DFT results

r2SCAN meta-GGA predicts that Ca2(CN2)F2 (space group P-3m1) has a B_0 of 81 GPa.

r2SCAN meta-GGA predicts that CeRe2B6 (space group Immm) has a B_0 of 274 GPa.

r2SCAN meta-GGA gives Ca2PbSnO6 (space group R3) (treated as non-magnetic) a B_0 of 127 GPa.

r2SCAN meta-GGA gives Li4BeZnGe2 (space group P-6m2) a B_0 of 49 GPa.

r2SCAN meta-GGA gives PdPtS2 (space group Pmmm) (treated as non-magnetic) a B_0 of 125 GPa.

r2SCAN meta-GGA predicts that TiCoSi (space group Pnma) (treated as non-magnetic) has a B_0 of 196 GPa.

r2SCAN meta-GGA gives NdOs2P2 (space group I4/mmm) a B_0 of 123 GPa.

r2SCAN meta-GGA predicts that Y3NiIr2Sn3 (space group P-62m) (treated as non-magnetic) has a B_0 of 118 GPa.